{"formula": "Hg2AsI", "sg": "P3m1", "xc": "DFT (PBE)", "near-Fermi-level density of states (DOS, window half-width ≈ 0.2 eV) [states/eV per atom]": 0.303, "mean Fermi speed [10⁵ m/s]": 6.614}
{"formula": "NbMo", "sg": "R-3m", "xc": "WC", "near-Fermi-level density of states (DOS, window half-width ≈ 0.2 eV) [states/eV per atom]": 0.889}
{"formula": "TiReS4", "sg": "P-6m2", "xc": "DFT (r2SCAN)", "near-Fermi-level density of states (DOS, window half-width ≈ 0.2 eV) [states/eV per atom]": 0.673}
{"formula": "PdAu", "sg": "R-3m", "case": "(0001) in-plane biaxial strain of +0.8%", "xc": "DFT (PBEsol)", "near-Fermi-level density of states (DOS, window half-width ≈ 0.2 eV) [states/eV per atom]": 0.660, "mean Fermi speed [10⁵ m/s]": 5.020, "energy difference ΔE with respect to the unstrained lattice [meV/atom]": 1.649, "average in-plane stress (σxx + σyy)/2 (tensile > 0) [GPa]": 2.059}
{"formula": "MnRhCd2", "sg": "Fm-3m", "case": "pressurized to 1.5 GPa", "xc": "LDA (VWN)", "near-Fermi-level density of states (DOS, window half-width ≈ 0.2 eV) [states/eV per atom]": 0.638, "mean Fermi speed [10⁵ m/s]": 4.384, "spin polarization near the Fermi level [%]": -30.65, "largest on-site spin moment [μ_B]": 3.652}
{"formula": "ReMoS2Te2", "sg": "P3m1", "case": "+0.8% biaxial strain in the (0001) plane", "xc": "DFT (LDA)", "near-Fermi-level density of states (DOS, window half-width ≈ 0.2 eV) [states/eV per atom]": 0.450}
{"formula": "MnPb", "sg": "Pm-3m", "xc": "DFT (PBEsol)", "near-Fermi-level density of states (DOS, window half-width ≈ 0.2 eV) [states/eV per atom]": 1.202, "spin polarization near the Fermi level [%]": -67.27, "largest on-site spin moment [μ_B]": 3.691}
{"formula": "SrAg2Hg", "sg": "Cmcm", "case": "+3.6% uniaxial strain along [001]", "xc": "DFT (PBE)", "near-Fermi-level density of states (DOS, window half-width ≈ 0.2 eV) [states/eV per atom]": 0.416, "uniaxial stress (+ tensile, − compressive) [GPa]": 0.894}